LDA (VWN) run on WMo (Amm2) finished: density of electronic states g(E) within roughly 0.2 eV on either side of the Fermi level = 0.560 states/eV per atom
TM run on Ta₄VMo, (110)-cut slab, approx. thickness 9 Å, Cr instead of the outermost V finished: density of electronic states g(E) within roughly 0.2 eV on either side of the Fermi level = 0.955 states/eV per atom
PBEsol run on HfPd₆Zn₅ (No. 65), (010)-oriented surface, 6.0 Å thin film finished: density of electronic states g(E) within roughly 0.2 eV on either side of the Fermi level = 0.626 states/eV per atom
PBEsol run on ordered In₀.₅Al₀.₅Se (No. 140), (100)-oriented surface, 8.1 Å thin film (remark: doubtful) finished: density of electronic states g(E) within roughly 0.2 eV on either side of the Fermi level = 0.158 states/eV per atom
HSE12s run on Mg₆MnGa₂, (101̄0)-cut slab, film thickness ~14 Å, plane indexed on the ordered lattice, Al replacing the outermost Ga atoms finished: density of electronic states g(E) within roughly 0.2 eV on either side of the Fermi level = 0.396 states/eV per atom, spin polarization around the Fermi energy = 0.36 %, largest on-site spin moment = 4.544 μ_B
TM run on TaRh (No. 10), (001)-oriented surface, 4.5 Å thin film finished: density of electronic states g(E) within roughly 0.2 eV on either side of the Fermi level = 1.261 states/eV per atom
PBEsol run on Ta2Co3Sn (P63/mmc), (10-10) surface, 12.9 Å film finished: density of electronic states g(E) within roughly 0.2 eV on either side of the Fermi level = 1.287 states/eV per atom
HSE06 run on SrLa₄Pt₄, (100)-cut slab, approximately 10 Å thick, indexed in the unit cell of the ordered structure finished: density of electronic states g(E) within roughly 0.2 eV on either side of the Fermi level = 0.511 states/eV per atom
r2SCAN run on CaNi2In2 (C2/m), (010) surface, 8.0 Å film finished: density of electronic states g(E) within roughly 0.2 eV on either side of the Fermi level = 0.660 states/eV per atom
BEEF-vdW run on Fe8Ga (I4/mmm), (110) surface, 17.9 Å film finished: density of electronic states g(E) within roughly 0.2 eV on either side of the Fermi level = 1.016 states/eV per atom, spin polarization around the Fermi energy = -45.98 %, largest on-site spin moment = 2.674 μ_B
HISS run on Pt2Pd2Ni5 (C2/m), (100) surface, 15.6 Å film (remark: doubtful: the cells may be in different spin or electronic states, so their differences needn't come from the stated change) finished: density of electronic states g(E) within roughly 0.2 eV on either side of the Fermi level = 0.223 states/eV per atom, spin polarization around the Fermi energy = -18.00 %, largest on-site spin moment = 1.407 μ_B
rev-vdW-DF2 run on YNbSn (No. 129) finished: density of electronic states g(E) within roughly 0.2 eV on either side of the Fermi level = 1.060 states/eV per atom